[rev-vdW-DF2//r2SCAN+rVV10] hydroxylated (101) surface of α-cristobalite SiO2, 4.9 OH nm⁻², all single silanols, reaction O-BH2* + O3 → O-BH(OOOH)* (oxidant's insertion; following O-H* + BH3 → O-BH2* + H2; the grafted B is bonded to one O of the surface), in-plane supercell area 1.63 nm² (remark: not checked against measurements): adsorption energy before reaction (negative if bound) = -0.29 eV, energy of the product relative to the separated reactants = -3.97 eV